First-principles data

According to r²SCAN, Ti_Sc in B1 ScSe (on 1 of 16 sublattice sites) has an electronic density of states near the Fermi level (within about 0.4 eV) of 0.631 states/eV per atom. According to r2SCAN+SOC, P_As (3-fold site) in monoclinic Ba₂PtAs₂ [C2/m, no. 12] (on 1 of 12 sublattice sites) has an electronic density of states near the Fermi level (within about 0.4 eV) of 0.406 states/eV per atom. At the DFT-LDA level, Sb_Si (site 2 of 3) in cubic Fe₁₁Si₅ [Pm3̄m, no. 221] (on 1 of 10 sublattice sites) shows an electronic density of states near the Fermi level (within about 0.4 eV) of 0.825 states/eV per atom, a M_tot per cell of 27.86 μB and a maximum spin magnetic moment on a single atom of 2.745 μB. According to r2SCAN-L, orthorhombic SrCaZr₂N₄ [Imma, no. 74] has an electronic density of states near the Fermi level (within about 0.4 eV) of 0.170 states/eV per atom. At the GGA-PBEsol level, La substituting for Sr (site 2 of 2) in Sr3Cu4As4 [P-3m1] (1 in 9) shows an electronic density of states near the Fermi level (within about 0.4 eV) of 0.351 states/eV per atom. According to r²SCAN, V_W⁰ (site 2 of 2) in orthorhombic TaNbW₂Co₁₂ [Pmm2, no. 25] (periodic cell with 32 atoms) has an electronic density of states near the Fermi level (within about 0.4 eV) of 0.741 states/eV per atom, a near-EF spin polarization of -47.76 %, a M_tot per cell of 17.75 μB and a maximum spin magnetic moment on a single atom of 1.420 μB. According to vdW-DF2, F_N in cubic Ti₄N [Pm3̄m, no. 221] (F doping level: 12.5%) has an electronic density of states near the Fermi level (within about 0.4 eV) of 1.004 states/eV per atom. According to r²SCAN, cubic HoPdBi [F4̄3m, no. 216] has an electronic density of states near the Fermi level (within about 0.4 eV) of 1.643 states/eV per atom, a near-EF spin polarization of -77.34 % and a maximum spin magnetic moment on a single atom of 3.577 μB. According to r2SCAN-L, V_Ir⁰ in hexagonal CrIr₃ [P6₃/mmc, no. 194] (periodic cell with 24 atoms) has an electronic density of states near the Fermi level (within about 0.4 eV) of 0.858 states/eV per atom, a near-EF spin polarization of 28.73 %, a M_tot per cell of 5.853 μB and a maximum spin magnetic moment on a single atom of 1.836 μB. According to r2SCAN+rVV10, Ti_Cr in C11b Cr₂Al [I4/mmm, no. 139] (on 1 of 18 sublattice sites) has an electronic density of states near the Fermi level (within about 0.4 eV) of 0.715 states/eV per atom. At the rev-vdW-DF2 level, Ge_Al in tetragonal V₂Ir₃Al [P4/mmm, no. 123] (on 1 of 4 sublattice sites) shows an electronic density of states near the Fermi level (within about 0.4 eV) of 0.767 states/eV per atom. According to SOGGA, Al_Si in tetragonal LaAg₂Si₂ [I4/mmm, no. 139] (on 1 of 10 sublattice sites) has an electronic density of states near the Fermi level (within about 0.4 eV) of 0.291 states/eV per atom. According to HISS, La substituting for Ba in BaMg2AgGa [I4mm] (1 in 5) has an electronic density of states near the Fermi level (within about 0.4 eV) of 0.510 states/eV per atom. According to EV93, trigonal BaScV₂O₈ [P3̄m1, no. 164] has an electronic density of states near the Fermi level (within about 0.4 eV) of 0.776 states/eV per atom and a maximum spin magnetic moment on a single atom of 0.001 μB. At the HSE level, SrCa4Ag2 [P21/m] shows an electronic density of states near the Fermi level (within about 0.4 eV) of 0.677 states/eV per atom. At the r²SCAN level, Lu_Y (14-fold site) in tetragonal La₂Y₂O [P4/mmm, no. 123] (on 1 of 12 sublattice sites) shows an electronic density of states near the Fermi level (within about 0.4 eV) of 0.924 states/eV per atom. According to HSE, tetragonal TaW₅Pt₂ [P4̄m2, no. 115] has an electronic density of states near the Fermi level (within about 0.4 eV) of 0.673 states/eV per atom. According to mBEEF, monoclinic Ti₆VRh₅ [C2/m, no. 12] has an electronic density of states near the Fermi level (within about 0.4 eV) of 0.850 states/eV per atom. According to r²SCAN, Sc_Zr (13-fold site) in hexagonal Zr₆CoSn₂ [P6̄2m, no. 189] (on 1 of 18 sublattice sites) has an electronic density of states near the Fermi level (within about 0.4 eV) of 0.970 states/eV per atom. At the PBEsol+U level, Ni_V in tetragonal SrVO₂H [P4/mmm, no. 123] (on 1 of 8 sublattice sites) shows an electronic density of states near the Fermi level (within about 0.4 eV) of 0.172 states/eV per atom, a near-EF spin polarization of 99.99 %, a M_tot per cell of 15 μB and a maximum spin magnetic moment on a single atom of 1.818 μB. At the optPBE-vdW level, Fe_Nb in hexagonal NbB₂ (on 1 of 8 sublattice sites) (remark: doubtful: this method may have relaxed the cell to another structure than the given one) shows an electronic density of states near the Fermi level (within about 0.4 eV) of 0.359 states/eV per atom, a near-EF spin polarization of -4.60 %, a M_tot per cell of 1.567 μB and a maximum spin magnetic moment on a single atom of 1.634 μB. According to BEEF-vdW, cubic VPdNi₄ [F4̄3m, no. 216] has an electronic density of states near the Fermi level (within about 0.4 eV) of 1.049 states/eV per atom. According to HSE, Ta4Ti2SnPb [C2] has an electronic density of states near the Fermi level (within about 0.4 eV) of 0.867 states/eV per atom. At the HSE03 level, Zn_Mn in phi-Mn₃Al₁₀ (on 1 of 6 sublattice sites) shows an electronic density of states near the Fermi level (within about 0.4 eV) of 0.374 states/eV per atom, a near-EF spin polarization of -5.80 % and a maximum spin magnetic moment on a single atom of 3.586 μB. At the BLYP level, Ag_Rh (8-fold site) in tetragonal Rh₃NiZn₄ [P4/mmm, no. 123] (on 1 of 12 sublattice sites) (remark: doubtful) shows an electronic density of states near the Fermi level (within about 0.4 eV) of 0.508 states/eV per atom. According to GGA-PBEsol, orthorhombic Sr₂Pd₃ZnSi₄ [C222, no. 21] has an electronic density of states near the Fermi level (within about 0.4 eV) of 0.406 states/eV per atom. At the r2SCAN+D3(BJ) level, a neutral Sr vacancy in SrMg2In6 [Immm] (36-atom cell) shows an electronic density of states near the Fermi level (within about 0.4 eV) of 0.345 states/eV per atom. At the HSE level, V_Sc⁰ (13-fold site) in tetragonal Sc₃Ru₂Au [P4/mmm, no. 123] (periodic cell with 24 atoms) shows an electronic density of states near the Fermi level (within about 0.4 eV) of 0.370 states/eV per atom. At the vdW-DF level, Cᵢ⁰ in rhombohedral Mg₂Pt₃Ga₂ [R3̄m, no. 166] (periodic cell with 28 atoms) shows an electronic density of states near the Fermi level (within about 0.4 eV) of 0.294 states/eV per atom. At the GGA-PBEsol level, Ba_Sr in rhombohedral SrY₂Al₉ [R3̄m, no. 166] (on 1 of 4 sublattice sites) shows an electronic density of states near the Fermi level (within about 0.4 eV) of 0.448 states/eV per atom. At the GGA-PBEsol level, Ga substituting for Zn in Nb6WZn [I4/mmm] (1 in 4) shows an electronic density of states near the Fermi level (within about 0.4 eV) of 0.970 states/eV per atom. At the GAM level, Hg_Au in tetragonal Pd₃AuZn₄ [P4/mmm, no. 123] (on 1 of 4 sublattice sites) shows an electronic density of states near the Fermi level (within about 0.4 eV) of 0.294 states/eV per atom.